First-principles data

Task: estimate the optB88-vdW result for TiRhIr2Al8 (P4/mmm).
Answer: cell volume per atom 18.3 Å3/atom

Task: estimate the rev-vdW-DF2 result for InTaSe4 (P2/c) (+2% uniaxial strain along [100]).
Answer: average DOS within approximately ±0.4 eV of the Fermi level 0.216 states/eV per atom

Q: What does r2SCAN give for cubic copper nitride?
A: The lowest optical-branch frequency at the BZ center (negative for an imaginary mode) is 92.54 cm^-1.

Task: estimate the PET-OMAD-S+D3(BJ) (machine-learned potential) result for Ba6ZrSe6S2 (I4/mmm).
Answer: vt (polycrystal) 2.173 km s⁻¹ and ΘD (elastic) 223.4 K

Task: estimate the SevenNet-l3i5 (machine-learned potential) result for YCuSnSe3 (Ama2).
Answer: ΘD (elastic) 187.1 K

Task: estimate the r2SCAN result for Rb3Cr3Te5S (Cm) (remark: doubtful).
Answer: electron effective mass m* 0.39 m0

Q: What does r2SCAN give for delafossite PtCoO2 (+1.5% shear, axes [0001] and [11-20])?
A: The average DOS within approximately ±0.2 eV of the Fermi level is 0.118 states/eV per atom, the unscreened plasma energy averaged over polarisation directions is 4.815 eV, the orientationally averaged ρλ figure of merit is 22.32 10⁻¹⁶ Ω m², the E_strained − E_unstrained is 0.618 meV/atom and the shear component of the stress tensor is 1.292 GPa.

Q: What does PBEsol give for NbWAu8 (Cmmm)?
A: The lowest optical-branch frequency at the BZ center (negative for an imaginary mode) is 47.90 cm^-1.